Simulation summary

HSE06@PBE run on Mg₆S₃Te₂Se(10-10) (P31m, No. 157), 12.8 Å slab finished: theoretical Eg = 3.33 eV
DFT-PBEsol run on SrCu2O3 (Cmmm), (100) surface, 7.8 Å film finished: average distance from each atom to its closest neighbor = 1.975 Å, film thickness (nucleus to nucleus) = 6.009 Å, shortest interatomic distance = 1.856 Å
DFT-PBE run on erbium orthovanadate (ErVO₄) (I4₁/amd, No. 141) finished: ΔHf = -2.87 eV per atom
LAK run on AlN (F-43m), Se substituting for N, 1 in 16 (remark: doubtful) finished: net spin magnetization integrated over the cell = 0.405 Bohr magnetons, maximum atom-resolved spin moment = 0.009 Bohr magnetons
DFT-PBE run on InGa₂AlP₂As₂ (Pm, No. 6) finished: crystal density = 4.351 g/cm3, average distance from each atom to its closest neighbor = 2.445 Å, length of lattice vector a = 6.636 Å, b-axis length = 4.030 Å, c-axis length = 7.036 Å, conventional-cell β = 90.19 °
SCAN run on rock-salt cadmium oxide, Cr_Cd, Cr doping level: 25% (remark: doubtful: the moment doesn't fit the electron count, so bands are partly filled on this k-mesh) finished: net spin magnetization integrated over the cell = 3.888 Bohr magnetons, maximum atom-resolved spin moment = 3.756 Bohr magnetons
DFT-PBE run on Ga₃ScAl₂N₆(10-10) (P31m, No. 157), 4.9 Å slab finished: EA = 4.05 eV
DFT-PBE run on CaGaN (P4/nmm), Zn substituting for Ga, 25% Zn finished: length of lattice vector a = 3.570 Å, c-axis length = 7.665 Å, average distance from the dopant atom to the nearest neighboring atom = 1.897 Å, ΔV/V (per-atom volumes) = -0.209 %
DFT-PBEsol run on InGaN2 (R3m), Cd substituting for In, 25% Cd finished: length of lattice vector a = 3.333 Å, c-axis length = 16.73 Å, average distance from the dopant site to its 4 nearest neighbors = 2.170 Å, ΔV/V (per-atom volumes) = 0.049 %
PBE+U+D3(BJ) run on Cu₃In₂AlO₆ (C2/m, No. 12) finished: atomic volume = 12.7 Å3/atom
MACE-MPA-0 (machine-learned potential) run on CoAgAl₂ (P4/mmm, No. 123) finished: ΔHf = -0.33 eV per atom
vdW-DF-cx run on Na₂HgO₂(1 1 0) (I4/mmm, No. 139), 9.8 Å slab finished: VBM depth below vacuum = 4.52 eV
PBEsol+D3 run on orthorhombic barium chloride(0 1 0) (Pnma, No. 62), 9.4 Å slab finished: EA = 1.90 eV
hybrid DFT (HSE06) run on ZrSnS₄ (P2/m, No. 10), freestanding sheet, layer count 3 finished: EA = 6.22 eV
optB88-vdW run on 3R-tantalum disulfide finished: N(E) within ~0.2 eV of EF = 0.771 states/eV per atom, mean Fermi speed = 2.587 10⁵ m/s
BLYP run on ZrWN₂(11-20) (P-6m2, No. 187), 5.5 Å slab finished: N(E) within ~0.2 eV of EF = 0.212 states/eV per atom
r²SCAN+D3(BJ)-ATM run on MgTiO3, neutral Ti-on-Mg antisite in a sheet, 30-atom cell, from the pure elements (remark: doubtful: it includes the strain energy of another functional's geometry) finished: ΔEf = 0.72 eV
DFT-PBE run on ullmannite-type PdSbS, Ge_Sb, 1 of 8 replaced finished: substitution energy = 0.08 eV
PET-OMat-S (machine-learned potential) run on HfZrN2 (P4/mmm), W substituting for Zr, under -0.8% of biaxial strain in the (001) plane, 1 in 8 finished: substitution energy = 3.58 eV
PBE+D4 run on Ba₃P₄(0 1 0) (Fdd2, No. 43), 4.6 Å slab (remark: doubtful: it includes the strain energy of another functional's geometry) finished: E_surf = 0.56 J/m2
DFT-PBE run on MgZnO2 (Pmmn), (100) surface, 7.6 Å film finished: VBM depth below vacuum = 4.81 eV
r²SCAN+D3(BJ) run on 3R-MoSSe, freestanding sheet, layer count 2 (remark: doubtful) finished: VBM depth below vacuum = 4.59 eV
DFT-PBEsol run on Ag3Sn, (100) film, about 7 Å thick, with Cu for the outermost Ag finished: average distance from each atom to its closest neighbor = 2.690 Å, z_max − z_min of the atomic positions = 4.866 Å, distance from a substituent to the closest unsubstituted atom of the slab = 2.656 Å
DFT-PBEsol run on PtCuAl₄ (R-3m, No. 166), Ge_Al (4-fold site), 1 of 16 replaced finished: substitution energy = 0.50 eV
revTPSS run on B2 TiRu finished: N(E) within ~0.4 eV of EF = 0.282 states/eV per atom
vdW-DF-C09 run on HfZr2N3 (P-3m1), (10-10) surface, 5.5 Å film (remark: doubtful: it includes the strain energy of another functional's geometry) finished: E_surf = 3.22 J/m2
DFT (r2SCAN) run on MgSn₃O₄, freestanding sheet finished: length of lattice vector a = 5.400 Å, average distance from each atom to its closest neighbor = 2.069 Å, z_max − z_min of the atomic positions = 2.281 Å, mean Sn–neighbor distance (4 nearest neighbors) = 2.223 Å
WC run on Ti₂SiGe(1 0 0) (C2/m, No. 12), 8.9 Å slab finished: work function Φ = 3.76 eV
DFT-PBE run on W₃MoSe₆Te₂ (P-6m2, No. 187), neutral Wᵢ, relative to the pure elements, supercell of 36 atoms (remark: doubtful: it includes the strain energy of another functional's geometry) finished: ΔEf = 3.41 eV
revPBE run on α-zirconium(0001) (P6₃/mmc, No. 194), 12.9 Å slab finished: N(E) within ~0.2 eV of EF = 1.298 states/eV per atom
DFT-PBEsol run on Pb2SSe (R-3m), (11-20) surface, 4.2 Å film finished: E_surf = 0.26 J/m2
PET-OMat-S (machine-learned potential) run on Na₂CdSnSe₄ (C2/m, No. 12) finished: lowest optical phonon frequency at Γ (imaginary shown as negative) = 58.98 cm-1